Calculated properties

We ran r2SCAN+rVV10 on ZnBiAs (P1) and found that its total magnetic moment per atom is 0.00 μB/atom.
When Sc4Ni2InSi4 (C2/m) is calculated with DFT-r2SCAN, the λ⟨ω²⟩ is 164 meV² and the α²F-weighted log-average phonon energy from r2SCAN, including any correction for SOC is 21.9 meV.